Simulation summary

HSE06//r2SCAN+rVV10 run on Si0.5Ge0.5(100)-(2×1), with one H on each dimer atom, after replacing 4.9 H per nm² by Br, reaction H(surface) + 1/2 Br2(g) → Br(surface) + 1/2 H2(g), 1.23 nm² cell (remark: r2SCAN+rVV10 missed its lab check on metals; one random arrangement of the alloy) finished: mean reaction energy between zero coverage and this coverage = -1.19 eV
r2SCAN+rVV10 run on initially clean (100) surface of TiN after 5.6 N per nm² have each been replaced by 3 Cl, reaction N(surface) + 3 HCl(g) → 3 Cl(surface) + NH3(g), 0.71 nm² cell (remark: not checked against measurements; a rebuilt layer, which a real surface needn't reach) finished: mean reaction energy between zero coverage and this coverage = -2.27 eV, mean reaction energy between 2.8 nm⁻² and this coverage = -1.29 eV
RPBE//r2SCAN+rVV10 run on initially bare monoclinic ZrO2(-111), after replacing 1.5 O per nm² by 2 F each, reaction O(surface) + F2(g) → 2 F(surface) + 1/2 O2(g), 1.33 nm² cell (remark: not checked against measurements) finished: mean reaction energy between zero coverage and this coverage = -4.86 eV
r2SCAN+rVV10 run on initially clean Mo(110) after adsorption of 7.2 S atoms per nm², reaction 1/2 S2(g) → S(surface), 0.84 nm² cell (remark: this method missed its lab check) finished: mean reaction energy between zero coverage and this coverage = -3.82 eV, mean reaction energy between 4.8 nm⁻² and this coverage = -3.48 eV
rev-vdW-DF2//r2SCAN+rVV10 run on initially clean Al(111) after adsorption of 10.9 Cl atoms per nm², reaction Cl(g) → Cl(surface), 0.83 nm² cell (remark: r2SCAN+rVV10 missed its lab check; a rebuilt layer, which a real surface needn't reach) finished: mean reaction energy between zero coverage and this coverage = -3.62 eV
r2SCAN+rVV10 run on initially bare Ni(111), after adsorbing 14.4 Cl per nm², reaction Cl(g) → Cl(surface), 0.62 nm² cell (remark: this method missed its lab check; a rebuilt layer, which a real surface needn't reach; its electronic state is in doubt) finished: mean reaction energy between zero coverage and this coverage = -3.03 eV
rev-vdW-DF2//r2SCAN+rVV10 run on hydroxylated α-Al₂O₃(0001) with 15.3 × 10¹⁴ bridging OH cm⁻², after replacing 10.2 × 10¹⁴ OH cm⁻² by Cl, reaction OH(surface) + 1/2 Cl2(g) → Cl(surface) + 1/2 O2(g) + 1/2 H2(g), 1.37 nm² cell (remark: not checked against measurements; a rebuilt layer, which a real surface needn't reach) finished: mean reaction energy between zero coverage and this coverage = 1.91 eV
RPBE//r2SCAN+rVV10 run on monolayer MoS2, after adsorbing 8.6 O per nm², reaction O(g) → O(surface), 1.40 nm² cell (remark: not checked against measurements; a rebuilt layer, which a real surface needn't reach) finished: mean reaction energy between zero coverage and this coverage = -3.80 eV
RPBE//r2SCAN+rVV10 run on initially unpassivated NiAl(110) with nitrogen adsorbed to an areal density of 17.3 atoms/nm², reaction 1/2 N2(g) → N(surface), 0.92 nm² cell (remark: r2SCAN+rVV10 missed its lab check; a rebuilt layer, which a real surface needn't reach) finished: mean reaction energy between zero coverage and this coverage = 0.07 eV, mean reaction energy between 13.0 nm⁻² and this coverage = 0.38 eV
RPBE//r2SCAN+rVV10 run on initially unpassivated RuAl(110) with nitrogen adsorbed to an areal density of 16.0 atoms/nm², reaction NH3(g) → N(surface) + 3/2 H2(g), 1.00 nm² cell (remark: r2SCAN+rVV10 missed its lab check; a rebuilt layer, which a real surface needn't reach; r2SCAN+rVV10's magnetism here may be an artefact) finished: mean reaction energy between zero coverage and this coverage = 0.93 eV
rev-vdW-DF2//r2SCAN+rVV10 run on initially clean Cu(110) after adsorption of 2.8 Cl atoms per nm², reaction Cl(g) → Cl(surface), 0.72 nm² cell (remark: r2SCAN+rVV10 missed its lab check) finished: mean reaction energy between zero coverage and this coverage = -3.61 eV
r2SCAN+rVV10 run on AlN(10-10), with one F on each top Al and one H on each top N, after replacing 1.1 N per nm² by 3 F each, reaction N(surface) + 3 HF(g) → 3 F(surface) + NH3(g), 0.93 nm² cell (remark: not checked against measurements; a rebuilt layer, which a real surface needn't reach) finished: mean reaction energy between zero coverage and this coverage = -2.32 eV
r2SCAN+rVV10 run on initially bare anatase TiO2(101), after replacing 0.9 O per nm² by S, reaction O(surface) + H2S(g) → S(surface) + H2O(g), 1.16 nm² cell (remark: not checked against measurements) finished: mean reaction energy between zero coverage and this coverage = 0.22 eV
HSE06//r2SCAN+rVV10 run on initially clean diamond(100)-(2×1) with symmetric dimers after adsorption of 15.8 F atoms per nm², reaction 1/2 F2(g) → F(surface), 1.01 nm² cell (remark: r2SCAN+rVV10 missed its lab check on metals; r2SCAN+rVV10's magnetism here may be an artefact) finished: mean reaction energy between zero coverage and this coverage = -3.72 eV, mean reaction energy between 11.9 nm⁻² and this coverage = -3.51 eV
RPA@PBEsol//r2SCAN+rVV10 run on initially bare GaAs(110), after adsorbing 6.7 HF per nm², reaction HF(g) → HF(surface, split or whole), 1.35 nm² cell (remark: r2SCAN+rVV10 missed its lab check on metals) finished: mean reaction energy between zero coverage and this coverage = -0.74 eV
(RPA+rSE)@PBEsol//r2SCAN+rVV10 run on 4H-SiC(0001), with one H on each top Si atom, after adsorbing 2.0 HF per nm², reaction HF(g) → HF(surface, split or whole), 0.98 nm² cell (remark: r2SCAN+rVV10 missed its lab check on metals; a rebuilt layer, which a real surface needn't reach; on the hexagonally stacked one of this polytype's two terraces) finished: mean reaction energy between zero coverage and this coverage = -0.96 eV
r2SCAN+rVV10 run on rearranged model of free-OH-bearing amorphous SiO₂ with HF adsorbed at an areal density of 0.7 nm⁻², reaction HF(g) → HF(surface, split or whole), 1.45 nm² cell (remark: not checked against measurements; a rebuilt layer, which a real surface needn't reach; its edge-sharing tetrahedra may be unusually reactive; one patch of a glass that a learned potential made) finished: mean reaction energy between zero coverage and this coverage = -2.35 eV
r2SCAN+rVV10 run on NH₂/NH-terminated a-Si₃N₄ after NH₂ → F exchange at 0.9 sites/nm² (rearranged structure), reaction NH2(surface) + 1/2 F2(g) → F(surface) + 1/2 N2(g) + H2(g), 1.16 nm² cell (remark: not checked against measurements; its edge-sharing tetrahedra may be unusually reactive; one patch of a glass that a learned potential made) finished: mean reaction energy between zero coverage and this coverage = -2.91 eV
RPA@PBEsol//r2SCAN+rVV10 run on chlorine-modified In₂O₃(111) (bixbyite, bare starting surface, 5.1 substitutions/nm², each replacing one O with 2 Cl), reaction O(surface) + 2 HCl(g) → 2 Cl(surface) + H2O(g), 1.78 nm² cell (remark: not checked against measurements; a rebuilt layer, which a real surface needn't reach) finished: mean reaction energy between zero coverage and this coverage = -1.67 eV
(RPA+rSE)@PBEsol//r2SCAN+rVV10 run on monoclinic HfO₂(1̄11) bearing 2.3 terminal and 2.3 bridging OH groups per nm², after uptake of 1.5 HF per nm², reaction HF(g) → HF(surface, split or whole), 1.31 nm² cell (remark: not checked against measurements; rSE may overbind here) finished: mean reaction energy between zero coverage and this coverage = -1.83 eV
rev-vdW-DF2//r2SCAN+rVV10 run on initially clean Ag(100) after adsorption of 6.0 Br atoms per nm², reaction 1/2 Br2(g) → Br(surface), 1.33 nm² cell (remark: r2SCAN+rVV10 missed its lab check) finished: mean reaction energy between zero coverage and this coverage = -1.69 eV, mean reaction energy between 3.0 nm⁻² and this coverage = -1.64 eV
RPBE//r2SCAN+rVV10 run on initially bare W(110), after adsorbing 7.1 F per nm², reaction F(g) → F(surface), 0.85 nm² cell (remark: r2SCAN+rVV10 missed its lab check) finished: mean reaction energy between zero coverage and this coverage = -4.53 eV
RPBE//r2SCAN+rVV10 run on HF-adsorbed bixbyite Y₂O₃(111) (9.3 HF/nm², initially bare), reaction HF(g) → HF(surface, split or whole), 1.94 nm² cell (remark: not checked against measurements; a rebuilt layer, which a real surface needn't reach) finished: mean reaction energy between zero coverage and this coverage = -1.44 eV, mean reaction energy between 6.2 nm⁻² and this coverage = -0.94 eV
r2SCAN+rVV10 run on initially clean Ir(111) after adsorption of 3.9 I atoms per nm², reaction I(g) → I(surface), 0.76 nm² cell (remark: this method missed its lab check) finished: mean reaction energy between zero coverage and this coverage = -3.22 eV